tetragonal KBrF4 [I4/mcm, tetragonal]
functional: HSE06
theoretical width of the largest electronic gap close to EF: 5.114 eV
theoretical ε(lowest unoccupied) − ε(highest occupied): 5.114 eV

monoclinic CaCr2Se4 [P2/m, monoclinic], neutral interstitial hydrogen atom, 28-atom supercell
functional: B3PW91
theoretical width of the largest electronic gap close to EF: 0.784 eV
net spin magnetisation per cell: 25 μB
largest local spin magnetic moment μ_spin: 3.413 μB

trigonal BaInVF6 [P3m1, trigonal], neutral interstitial helium atom, 27-atom supercell
functional: HSE06
theoretical width of the largest electronic gap close to EF: 3.092 eV
theoretical ε(lowest unoccupied) − ε(highest occupied): 3.092 eV
net spin magnetisation per cell: 6 μB
largest local spin magnetic moment μ_spin: 1.649 μB

monoclinic ordered MgGa1.5Al0.5O4 [C2/m, monoclinic], neutral magnesium vacancy, 28-atom supercell
functional: DD-RSH-CAM
remark: doubtful
theoretical width of the largest electronic gap close to EF: 2.926 eV

tetragonal ordered Cs0.5Rb0.5MgBi [P4mm, tetragonal], neutral bismuth vacancy (site 2 of 2), 48-atom supercell
functional: HSE06
remark: doubtful
theoretical width of the largest electronic gap close to EF: 0.848 eV
net spin magnetisation per cell: 1 μB

hexagonal SnZnSe2 [P63mc, hexagonal], neutral selenium vacancy (next to 3 Sn), 32-atom supercell
functional: r²SCAN+D3(BJ)
theoretical width of the largest electronic gap close to EF: 1.003 eV
theoretical ε(lowest unoccupied) − ε(highest occupied): 1.003 eV

tetragonal In5AlP4As2 [P-4m2, tetragonal], indium-site gallium (next to 4 As), 1/20 substitution
functional: DD-RSH-CAM
theoretical width of the largest electronic gap close to EF: 1.256 eV
theoretical ε(lowest unoccupied) − ε(highest occupied): 1.256 eV

GaAlBN3 [Cc], neutral B-on-Al antisite, 36-atom cell
functional: DD-PBE0
theoretical width of the largest electronic gap close to EF: 5.469 eV
theoretical ε(lowest unoccupied) − ε(highest occupied): 5.469 eV